{"formula": "inward transport of B at the Si-terminated C49-TiSi₂(021) surface", "case": "axes a < c < b, 1.2 B atoms/nm², from its most stable site on the surface to that up to 2.37 Å deep", "xc": "RPBE on rescaled rev-vdW-DF2 geometries", "remark": "not checked against measurements; the real surface would probably be partly covered by its own adatoms; the saddle leads to a state with a displaced host atom", "overall energy barrier without zero-point correction [eV]": 1.42}
{"formula": "Cl-terminated rutile TiO₂(110) with terminal and bridging chlorine coverages of 2.6 and 2.6 nm⁻², respectively", "case": "etch step *TiCl2 + *O + HF(g) + H2O(g) → *TiCl2-F + *O-H + H2O(g), where F is shared with Ti (HF splitting its H-F bond over TiCl2 and O, with H2O as the proton's relay), at a site where one Ti atom starts bonded to O at 1.83, O at 1.84, O at 1.96, O at 2.01, Cl at 2.47, Cl at 2.50 Å, 1.15 nm² cell", "xc": "ωB97M-V//r2SCAN+rVV10", "remark": "not checked against measurements; a barrierless path may exist; a higher saddle may lie on the way; includes the strain of a crowded layer; other bonds change too; sensitive to the slab's thickness; the barrier may be largely the molecule's release from another site; the saddle covers only a later part of the step", "maximum energy climb along the path through desorption, from any state to a later one [eV]": 1.64}
{"formula": "oxygen in-diffusion at the N-terminated ε-TaN(101̄1) surface", "case": "the most weakly bound atom of an adsorbed layer of 9.5 O atoms/nm² (8 per cell), with the others left on the surface, from its most stable site up to 2.15 Å deep to that 2.15 to 4.3 Å deep", "xc": "BEEF-vdW on rescaled rev-vdW-DF2 geometries", "remark": "not checked against measurements; the layer reconstructs the surface, and other reconstructions may be lower; a whole plane shifted sideways, so it may depend on the slab's size; the saddle leads to a state with a displaced host atom", "overall energy barrier without zero-point correction [eV]": 2.23}
{"formula": "in-diffusion of S at ferromagnetic Ni(100)", "case": "1.8 S atoms/nm², from its most stable site on the surface to that 2.15 to 4.3 Å deep", "xc": "BEEF-vdW on rescaled rev-vdW-DF2 geometries", "remark": "not checked against measurements; the saddle leads to a state with a displaced host atom", "overall energy barrier without zero-point correction [eV]": 3.98}
{"formula": "α-cristobalite SiO₂(101) at a hydroxyl coverage of 4.9 nm⁻² (one OH per silanol Si)", "case": "reaction O-SiH3* + O → O-SiH2* + OH (hydrogen abstraction by a radical; following O-H* + SiH3(NiPr2) → O-SiH3* + HNiPr2; the grafted Si is bonded to one O of the surface), 1.63 nm² cell", "xc": "HSE06-D3(BJ)//r2SCAN+rVV10", "remark": "not checked against measurements; its electronic state is in doubt; no saddle was found", "largest energy rise from any state to any later state along the reaction coordinate, including product desorption [eV]": 0.41}
{"formula": "(100) ScF₃ at the fivefold site", "case": "ligand transfer F* + SiBr4 → Br* + SiFBr3, which hands Br to a top Sc atom (originally bonded to 5 F), 1.62 nm² cell", "xc": "r2SCAN+rVV10", "remark": "this method missed its lab check on barriers; a more strongly bound state lies off this path", "maximum energy climb along the path through desorption, from any state to a later one [eV]": 0.41}
{"formula": "near-surface diffusion of H away from the bulk in Si/Ti-terminated Ti₅Si₃(0001)", "case": "the most weakly bound atom of an adsorbed layer of 10.4 H atoms/nm² (5 per cell), with the others left on the surface, from its most stable site 2.15 to 4.3 Å deep to that up to 2.15 Å deep", "xc": "RPBE on rescaled rev-vdW-DF2 geometries", "remark": "not checked against measurements", "overall energy barrier without zero-point correction [eV]": 0.30}
{"formula": "outward diffusion of O at the Ru(0001) surface", "case": "the most weakly bound atom of an adsorbed layer of 15.7 O atoms/nm² (9 per cell), with the others left on the surface, from its most stable site up to 2.15 Å deep to that on the surface", "xc": "BEEF-vdW on rescaled rev-vdW-DF2 geometries", "remark": "not checked against measurements", "overall energy barrier without zero-point correction [eV]": 2.31}
{"formula": "surface-fluorinated α-Al₂O₃(0001), 10.2 F nm⁻²", "case": "ligand transfer F* + Al(CH3)3 → CH3* + AlF(CH3)2, which hands CH3 to a top Al atom (originally bonded to 2 O and 2 F; already with 2 CH3 in place of as many F), 1.37 nm² cell", "xc": "rev-vdW-DF2//r2SCAN+rVV10", "remark": "r2SCAN+rVV10 missed its lab check on barriers; a lower path may exist; other bonds change too; the barrier may be largely the molecule's release from another site; the product has a lower form; the starting surface has a lower form", "maximum energy climb along the path through desorption, from any state to a later one [eV]": 3.93}
{"formula": "hydroxylated monoclinic HfO₂(1̄11) surface with terminal and bridging OH densities of 2.3 and 2.3 nm⁻², respectively", "case": "reaction O-H* + O-Sn(NMe2)3* → (O)2Sn(NMe2)2* + HNMe2 (later ligand exchange; following O-H* + Sn(NMe2)4 → O-Sn(NMe2)3* + HNMe2; the grafted Sn is bonded to two O of the surface), 1.31 nm² cell", "xc": "RPBE//r2SCAN+rVV10", "remark": "r2SCAN+rVV10 missed its lab check on barriers; other bonds change too", "overall barrier height, largest energy difference between any state and a later, higher one, counting desorption [eV]": 1.14}
{"formula": "outward H diffusion at Al-terminated θ-CuAl₂(001)", "case": "1.4 H atoms/nm², from its most stable site 2.15 to 5 Å deep to that up to 2.15 Å deep", "xc": "BEEF-vdW on rescaled rev-vdW-DF2 geometries", "remark": "not checked against measurements", "overall energy barrier without zero-point correction [eV]": 0.30}
{"formula": "near-surface F migration away from the bulk at stepped Rh(211)", "case": "1.4 F atoms/nm², from its most stable site up to 2.15 Å deep to that on the surface", "xc": "BEEF-vdW on rescaled rev-vdW-DF2 geometries", "remark": "not checked against measurements; a host atom moved far off its site; the saddle leads to a state with a displaced host atom", "overall energy barrier without zero-point correction [eV]": 0.00}
{"formula": "hydroxylated monoclinic ZrO2(-111), with 2.3 terminal OH, 2.3 bridging OH and 2.3 H2O per nm²", "case": "etch step *Zr + *OH + HCl(g) + H2O(g) → *Zr-Cl + H2O(g) + H2O(g) (HCl turning OH into H2O, with H2O as the proton's relay), 1.33 nm² cell", "xc": "RPBE//r2SCAN+rVV10", "remark": "not checked against measurements; no saddle was found; the barrier from the intact adsorbed state is unknown", "overall activation barrier including desorption (largest uphill energy difference from any state to a later one) [eV]": 0.54}
{"formula": "Cl diffusion into the Al-terminated γ-TiAl(110) surface", "case": "indices of the four-atom cell, 1.5 Cl atoms/nm², from its most stable site on the surface to that up to 2.15 Å deep", "xc": "BEEF-vdW on rescaled rev-vdW-DF2 geometries", "remark": "not checked against measurements; the saddle leads to a state with a displaced host atom", "overall energy barrier without zero-point correction [eV]": 4.35}
{"formula": "inward diffusion of F at the Al/Ir-terminated IrAl(110) surface", "case": "the most weakly bound atom of an adsorbed layer of 5.9 F atoms/nm² (3 per cell), with the others left on the surface, from its most stable site on the surface to that up to 2.15 Å deep", "xc": "r2SCAN+rVV10 on rescaled rev-vdW-DF2 geometries", "remark": "not checked against measurements; a whole plane shifted sideways, so it may depend on the slab's size; the saddle leads to a state with another adatom moved", "overall energy barrier without zero-point correction [eV]": 5.28}
{"formula": "oxygen in-diffusion at Pt(111)", "case": "the most weakly bound atom of an adsorbed layer of 14.8 O atoms/nm² (7 per cell), with the others left on the surface, from its most stable site up to 2.15 Å deep to that 2.15 to 4.3 Å deep", "xc": "rev-vdW-DF2", "remark": "not checked against measurements; a host atom moved far off its site; metastable, as a structure with a displaced host atom lies lower; the saddle leads to a state with a displaced host atom", "overall energy barrier without zero-point correction [eV]": 1.78, "ZPE correction to E_a [eV]": -0.05, "preexponential factor A at 300 °C [s⁻¹]": 1.2e+13}
{"formula": "hydrogen-passivated Si₀.₅Ge₀.₅(100)-2×1 surface with a single H bonded to every dimer atom", "case": "etch step (*Ge)2(*SiH)Ge• + ClF3(g) → (*Ge)2(*SiH)GeF + ClF2(g) (the dangling bond taking F from ClF3), 1.22 nm² cell", "xc": "r2SCAN+rVV10", "remark": "this method missed its lab check on barriers; a structure isn't fully relaxed; no saddle was found; one random arrangement of the alloy; other bonds change too; semilocal DFT tends to lower or remove radicals' barriers", "overall activation barrier including desorption (largest uphill energy difference from any state to a later one) [eV]": 2.33}
{"formula": "P migration (inward) at tetragonal WSi₂(112) (Si termination)", "case": "1.2 P atoms/nm², from its most stable site on the surface to that up to 2.15 Å deep", "xc": "r2SCAN+rVV10 on rescaled rev-vdW-DF2 geometries", "remark": "not checked against measurements; the saddle leads to a state with a displaced host atom", "overall energy barrier without zero-point correction [eV]": 5.17}
{"formula": "pristine GaAs(110)", "case": "etch step (*As)2(*AsCl)GaCl → the surface without it + GaCl(g) (GaCl leaving; once the site has reacted with 1 Cl2), 1.35 nm² cell", "xc": "HSE06-D3(BJ)//r2SCAN+rVV10", "remark": "not checked against measurements; a spin crossing wasn't calculated; it's only for a move to another site; the saddle may be that of another motion", "overall activation barrier including desorption (largest uphill energy difference from any state to a later one) [eV]": 2.90}
{"formula": "inward diffusion of N at the Mo/Si-terminated tetragonal MoSi₂(110) surface", "case": "the most weakly bound atom of an adsorbed layer of 9.3 N atoms/nm² (5 per cell), with the others left on the surface, from its most stable site on the surface to that up to 2.15 Å deep", "xc": "RPBE on rescaled rev-vdW-DF2 geometries", "remark": "not checked against measurements; the layer reconstructs the surface, and other reconstructions may be lower; metastable, as a structure with another adatom moved lies lower; a whole plane shifted sideways, so it may depend on the slab's size", "overall energy barrier without zero-point correction [eV]": 1.17}
{"formula": "hydroxylated bixbyite In2O3(111), with 3.4 bridging OH per nm²", "case": "reaction O-InMe2* + OH → O-InMe(OH)* + Me (ligand's substitution by a radical; following O-H* + InMe3 → O-InMe2* + CH4; the grafted In is bonded to one O and one OH of the surface), 1.78 nm² cell", "xc": "r2SCAN+rVV10", "remark": "not checked against measurements; a barrierless path may exist; a lower path may exist; other bonds change too", "overall barrier height, largest energy difference between any state and a later, higher one, counting desorption [eV]": 0.21}
{"formula": "MgF2(110)", "case": "ligand transfer F* + Ga(CH3)3 → CH3* + GaF(CH3)2, which hands CH3 to a top Mg atom (originally bonded to 5 F), 1.58 nm² cell", "xc": "HSE06-D3(BJ)//r2SCAN+rVV10", "remark": "r2SCAN+rVV10 missed its lab check on barriers; a higher saddle may lie on the way; a lower path may exist; no saddle was found; the ligand ends on another atom", "maximum energy climb along the path through desorption, from any state to a later one [eV]": 2.62}
{"formula": "diffusion of subsurface F toward the Si-terminated ZrSi₂(021) surface", "case": "axes c < a < b, the most weakly bound atom of an adsorbed layer of 9.8 F atoms/nm² (6 per cell), with the others left on the surface, from its most stable site up to 2.58 Å deep to that on the surface", "xc": "BEEF-vdW on rescaled rev-vdW-DF2 geometries", "remark": "not checked against measurements; metastable, as a structure with a displaced host atom lies lower; a whole plane shifted sideways, so it may depend on the slab's size; a lower minimum on the inner side makes the barrier from there higher; the saddle leads to a state with another adatom moved", "overall energy barrier without zero-point correction [eV]": 1.21}
{"formula": "amorphous InGaZnO4 with 6.9 OH per nm²", "case": "reaction O-H* + Hf(NMe2)4 → O-Hf(NMe2)3* + HNMe2 (first ligand exchange), 1.16 nm² cell", "xc": "HSE06-D3(BJ)//r2SCAN+rVV10", "remark": "r2SCAN+rVV10 missed its lab check on barriers; a barrierless path may exist; a higher saddle may lie on the way; a lower path may exist; one patch of a glass that a learned potential made; the path ends above the lowest product, and the step's own rise may be far lower", "overall barrier height, largest energy difference between any state and a later, higher one, counting desorption [eV]": 0.86}
{"formula": "hydrogen in-diffusion at Ti(0001)", "case": "1.9 H atoms/nm², from its most stable site on the surface to that up to 2.15 Å deep", "xc": "rev-vdW-DF2", "remark": "this method missed its lab check; magnetic, but relaxed without spin", "overall energy barrier without zero-point correction [eV]": 0.98, "ZPE correction to E_a [eV]": -0.02, "preexponential factor A at 300 °C [s⁻¹]": 1e+13}
{"formula": "chlorine ingress at the Co/Si-terminated (100) face of CoSi", "case": "1.3 Cl atoms/nm², from its most stable site on the surface to that 2.15 to 4.3 Å deep", "xc": "rev-vdW-DF2", "remark": "not checked against measurements; a lower route may have been missed; the saddle leads to a state with a displaced host atom", "overall energy barrier without zero-point correction [eV]": 9.52, "ZPE correction to E_a [eV]": 0.02, "preexponential factor A at 300 °C [s⁻¹]": 7.4e+11}
{"formula": "fluorine in-diffusion at Ir(111)", "case": "the most weakly bound atom of an adsorbed layer of 5.2 F atoms/nm² (3 per cell), with the others left on the surface, from its most stable site on the surface to that 2.15 to 4.3 Å deep", "xc": "rev-vdW-DF2", "remark": "not checked against measurements; metastable, as a structure with another adatom moved lies lower; the saddle leads to a state with a displaced host atom; the saddle leads to a state with another adatom moved", "overall energy barrier without zero-point correction [eV]": 6.52}